DFT results

alpha-Si3N4 (P31c), Cd substituting for Si (site 2 of 2), 1 in 12 by r2SCAN+D3(BJ)-ATM (remark: doubtful: the cell isn't fully relaxed) → total spin moment per cell 2 μ_B, largest local spin magnetic moment μ_spin 0.398 μ_B
TiAu2 (I4/mmm, tetragonal), point defect Rh_Ti, substituted fraction x = 1/9 by MS0 (remark: doubtful) → total spin moment per cell 4.251 μ_B
β-GaS (P63/mmc), Mn substituting for Ga, 1 in 16 by r2SCAN+rVV10 → total spin moment per cell 4 μ_B, largest local spin magnetic moment μ_spin 3.935 μ_B
NaBi2TaO6 (R3), Zr substituting for Ta, 1 in 4 by r2SCAN+D3(BJ) → total spin moment per cell 1 μ_B, largest local spin magnetic moment μ_spin 0.169 μ_B